Compound  System  Functional  Remark  Result
amorphous In-Zn mixed oxide with a molar In-to-Zn ratio of 1:2  O atom (neighbours Zn at 2.04 Å (which has 4 O), In at 2.12 Å (5 O), In at 2.16 Å (6 O), In at 2.25 Å (6 O)), undefected host, quenched structure no. 1, broadening width 1 eV, energies corrected to reproduce the experimental peak in ZnO  LAK with a full core hole on r²SCAN geometries  such values missed their lab check; a learned potential made the glass  onset of the O K-edge absorption (where the cross-section reaches 0.25 Mb) 531.72 eV; centroid of the O K-edge absorption (over 528 to 548 eV) 538.19 eV; peak energy of the O K-edge absorption (1st of 2 peaks) 534.0 eV; peak energy of the O K-edge absorption (2nd of 2 peaks) 538.1 eV
Rh(hfac)(CO)2 + CH3OH → RhH(CH3O)(hfac)(CO)2 (gas phase, oxidative addition)  hfac: hexafluoroacetylacetonate  ωB97X-D3(BJ)  -  Hirshfeld charge on the Rh in the first reactant 0.25 e; O-H distance (reacting bond in the second reactant) 0.96 Å; O-H Mayer bond order (reacting bond in the second reactant) 0.98; Hirshfeld charge on the O in the second reactant -0.26 e